{"compound": "SiO2 on Si0.75Ge0.25(001) strained to Si", "system": "Si dangling bond (backed by two Si and one Ge, a centre of the Pb family) near the interface, 0.9 Å into the Si0.75Ge0.25 from interface 1, total charge +1, reaction: Si-H → bare Si + H in a nearby bond", "method": "DFT-r2SCAN", "remark": "one path at one site in one model; the products have a lower arrangement; the same calculation in HSE06 missed its lab check", "energy of the final state relative to the neutral passivated site alone and a hole at the valence edge of Si0.75Ge0.25 [eV]": 2.13}